Simulation summary

V_O near the HfO2/Ge(001) interface, 1.1 Å into the amorphous HfO2 from interface 2, the lower (001) face of Ge against HfO2, at a site bonded to 1 Ge + 1 Hf by DFT (r2SCAN) (remark: one site in one model; one charge is only metastable; includes a wider rearrangement of the stack; a nearby site is lower; a lower state of another sort isn't counted; not converged with the cell's size; the same calculation in HSE06 missed its lab check) → energy of the 0/-1 charge transition level above the valence-band maximum of germanium 1.57 eV